Computed values

Crystal  Space group  System  Functional  Remark  Result
reaction of Ta(CH₃)₃Cl₂ with PH₃ to form Ta(CH₃)₃(PH₂)Cl and HCl in the gas phase  -  -  ωB97M-V//ωB97X-D3(BJ)  -  Eckart tunneling factor at the highest transition state (100 °C) 0.98; Eckart tunneling factor at the highest transition state (200 °C) 0.98; Eckart tunneling factor at the highest transition state (300 °C) 0.97; Eckart tunneling factor at the highest transition state (400 °C) 0.97
gaseous BMeEt  -  name: ethyl(methyl)boron  binary-encounter-Bethe (BEB) theory on G0W0 levels//ωB97X-D3(BJ)  not checked against measurements  electron energy at the peak of the ionization cross section 69 eV
clean (010) surface of β-Ga₂O₃  -  C atom (in C4H12N2Si; bonded to 3 H and N; C-N 1.50 Å) of reacted SiH(NMe2)3 (split into C4H12N2Si (on Ga and O), H (on Ga) and C2H6N (on Ga)), coverage 0.73 per nm²  r2SCAN ΔSCF on r2SCAN+rVV10 geometries  not checked against measurements; the surface is metastable, as it has a lower form; other products may be lower  core-level C 1s binding-energy shift (relative to C bonded to 3 H and N in gaseous SiH(NMe2)3) 0.70 eV; initial-state part of the C 1s shift (relative to C bonded to 3 H and N in gaseous SiH(NMe2)3) 1.86 eV; final-state (screening) part of the C 1s shift (relative to C bonded to 3 H and N in gaseous SiH(NMe2)3) -1.16 eV
ordered Hf₀.₅Zr₀.₅O₂  Pc  oxygen monovacancy neighboring a strontium substitutional on hafnium, polar orthorhombic phase, Hf and Zr in alternate (001) planes, charge -1, spin 1/2, on the O site with 2 Hf and 1 Zr at a mean 2.11 Å, about C1 symmetry, nucleus: Zr with 6 O at 2.03 to 2.24 Å, with the most spin  DFT-HSE06  the isotropic part is numerically unsure by about 3 MHz; the isotropic part lacks core polarization  isotropic ⁹¹Zr hyperfine coupling a -107 MHz
amorphous multicomponent oxide with In, Ga and Zn cations in a mole ratio of 5:1:3  -  O atom (neighbours In at 2.09 Å (which has 5 O), In at 2.09 Å (4 O), In at 2.20 Å (6 O), Zn at 2.21 Å (5 O); 2.74 Å from the defect) at an O vacancy with one H 2.3 Å away (charge 0; as H on metal; the missing O was bonded to 3 In and 1 Zn; the metals nearest to the vacant site are In at 1.9 Å, In at 2.0 Å, In at 2.7 Å, Zn at 2.7 Å and In at 3.4 Å)  LAK on r2SCAN geometries  not checked against measurements; a learned potential made the glass; the structure isn't a minimum in HSE06; this form is never the stable one in HSE06  isotropic ¹⁷O hyperfine coupling -36.3 MHz; principal ¹⁷O hyperfine value (smallest in size) -26.9 MHz; principal ¹⁷O hyperfine value (middle in size) -27.2 MHz; principal ¹⁷O hyperfine value (largest in size) -54.8 MHz
fluorinated wurtzite ZnO(10-10) with 11.9 F per nm²  -  C atom (bonded to 3 F and C; one of 2 alike) of intact adsorbed hexafluoroacetylacetone (enol), coverage 0.75 per nm²  PBEsol ΔSCF on r2SCAN+rVV10 geometries  not checked against measurements; the surface is metastable, as it has a lower form; at best metastable, as a reacted form is lower; a bond of the surface opens  core-level C 1s binding-energy shift (relative to C bonded to 3 F and C in gaseous Hhfac, a mean over 2 such atoms) -0.11 eV
reaction Ir(CH2CHCH2)(CH2CCH2)* → Ir(CH2CHCH2)* + CH2CCH2* on Si-terminated IrSi(011) (axes b < a < c) precovered with 15.3 Si per nm²  -  1.57 nm² cell  rev-vdW-DF2  this method missed its lab check on clean surfaces' barriers; the surface itself rearranges; an adsorbed state may be short-lived; the saddle has no imaginary mode on a rigid slab; the layer is metastable; the saddle is mainly another motion than the bond's breaking  reverse activation barrier from the separately adsorbed products 2.68 eV
bare m-ZrO₂(-111) surface  -  intact adsorbed CF3COOH, coverage 0.75 per nm²  r2SCAN on r2SCAN+rVV10 geometries  at best metastable, as a reacted form is lower; a bond of the surface opens  shift of the vacuum level by the adsorbate (relative to the adsorbate-free surface) 0.47 eV
Ni2Si  Pnma  Zn migration by the vacancy mechanism, on Ni's site, paired with a vacancy of Ni, axes b < a < c  optB86b-vdW on r2SCAN geometries  the same calculation in r2SCAN missed its lab check  activation energy of diffusion at a fixed vacancy concentration 0.98 eV
Si(100)-(2×1):H with one H per dimer Si atom  -  one impact of a neutral 15 eV Ar atom, incident along the normal, aimed at a point 0.1 Å from the middle of the widest gap between the top atoms, on a line that passes 1.91 Å from Si 1.2 Å below the top and 0.15 Å from Si 2.5 Å below the top, slab at 0 K, depths below the host's highest atom, negative above it  r2SCAN molecular dynamics  one trajectory, not a mean  gain in potential energy (at 50.3 fs) 9.36 eV; gain in potential energy (at 59.1 fs) 9.34 eV; gain in potential energy (at 142.7 fs) 12.64 eV; gain in potential energy (at 268.1 fs) 10.64 eV; gain in potential energy (at 382.5 fs) 8.06 eV; gain in potential energy (at 448.5 fs) 6.32 eV
wurtzite AlN co-doped with Mg (16.7% of cation sites) and Ge (16.7% of cation sites)  -  stress-free, one quasi-random Al32Mg8Ge8N48 cell, uniform polarization reversal through the layered hexagonal structure  r2SCAN+rVV10  not checked against measurements  switching barrier 251.2 meV per formula unit; energy of the reversed state relative to the start, with the dopants left in place -2.2 meV per formula unit; spontaneous polarization (half the charge switched along c) 132.8 μC/cm²
Cu2Al3  P-3m1  free-standing 0.61 nm thick (11-20) film, 3 atomic layers  RPBE on rescaled r2SCAN geometries  not checked against measurements  excess energy over the bulk crystal (0 K) 0.264 eV/atom; excess energy per nominal surface area (0 K) 0.86 J/m²